Simulation summary

| formula | functional | shortest distance to an Ru atom at the most stable adsorption site [Å] | adatom height at the lowest-energy site, relative to the outermost atom of the clean surface [Å] | Bader charge q in the most favorable site [e] | adatom local spin magnetic moment, magnitude, by Hirshfeld analysis at the energetically most favourable site [μ_B] | ΔE(hcp − fcc) [eV] |
|---|---|---|---|---|---|---|
| a single Ni adatom on Ru(0001) under 3% of biaxial compression | r2SCAN+rVV10 | 2.39 | 1.83 | 0.07 | 0.47 | -0.136 |